Nb₂Pd₉Sb (space group P4/mmm, #123), neutral Sb-on-Pd antisite (site 1 of 4), vs. pure elements, 24 atoms/cell; DFT-PBEsol; defect formation energy: 1.88 eV
TaSn₂(1 0 1) surface (space group I4/mcm, #140), 4.3 Å thin film; DFT-HSE06 (remark: doubtful: it includes the strain energy of another functional's geometry); surface energy: 1.01 J/m2
Mg2Ag3In (space group Cmmm), (010) surface, 13.9 Å film; DFT-HSE06; density of states within about 0.2 eV of the Fermi level: 0.277 states/eV per atom
CaRhBi(0 1 0) surface (space group Pnma, #62), 4.7 Å thin film; r2SCAN+SOC; work function: 3.21 eV
Ca₃RhCu(1 0 0) surface (space group Pmmn, #59), 12.6 Å thin film; DFT-r2SCAN (remark: doubtful); density of states within about 0.2 eV of the Fermi level: 0.557 states/eV per atom
sinoite (Si₂N₂O), Pt atom occupying a Si lattice site, on 1 of 16 sublattice sites; HISS; theoretical gap between filled and empty levels: 2.715 eV
Au2Ga2Sn (space group P63/mmc), (0001) surface, 6.4 Å film; HISS (remark: doubtful); density of states within about 0.2 eV of the Fermi level: 0.449 states/eV per atom
Ta₆Mo (space group R3̄, #148); DFT-r2SCAN; density of states within about 0.2 eV of the Fermi level: 1.048 states/eV per atom
VCr₂Mn(1 0 0) surface (space group I4/mmm, #139), 10.0 Å thin film; DFT-PBEsol; density of states within about 0.2 eV of the Fermi level: 0.985 states/eV per atom
Sr₄Mg₂BiP₃ (space group Cm, #8); PET-OMat-S (machine-learned potential); bulk modulus: 39 GPa
Sr₃Pd₃Si (space group P1̄, #2), neutral Sr vacancy (next to 5 Pd and 3 Si), vs. pure elements, 28 atoms/cell; PET-OMat-S (machine-learned potential); defect formation energy: 1.91 eV
AgCu₂Sn₄ (space group R3̄m, #166); PET-MAD-S 1.6 (machine-learned potential); lowest optical phonon at the zone centre (negative if imaginary): 57.38 cm⁻¹